Computed values

| compound | symmetry | case | theory | remark | result |
|---|---|---|---|---|---|
| rhombohedral MgTe | #160 | calcium incorporated on the magnesium sublattice (Ca$_{\mathrm{Mg}}$) (site 1 of 3), 1 in 21 | HSE06 | - | lattice constant a 4.597 Å; lattice constant c 33.66 Å; mean distance from the doped site to its 4 nearest neighbours 3.023 Å; change in volume per atom 1.355 % |
| fluorite-type PtSn2 | Fm-3m | Be substituting for Pt, 1 in 8 | HSEsol | - | density of states within about 0.4 eV of the Fermi level 0.295 states/eV per atom |
| orthorhombic TiVO$_{4}$ | #26 | - | LDA+U | - | calculated band gap 1.23 eV |
| LaY5Bi6 | C2/m | Ge substituting for Bi (site 2 of 2), 1 in 18 | HSE06 | - | substitution energy 0.86 eV |
| β1-Cu$_{3}$Al | - | platinum incorporated on the aluminum sublattice (Pt$_{\mathrm{Al}}$), 1 in 8 | HSE06 | doubtful | substitution energy 0.24 eV |
| K5PdO2Br | P4/mmm | neutral Br-on-Pd antisite, 36-atom cell | r2SCAN | - | net spin moment of the cell 1 μB; largest spin moment on one atom 0.011 μB |
| monoclinic Sr$_{2}$Sn$_{2}$SeS$_{3}$ | #8 | - | r2SCAN | - | formation energy -1.45 eV/atom |
| Cs2TaBr3ClI2 | Fmm2 | - | r2SCAN+SOC | - | formation energy -1.57 eV/atom |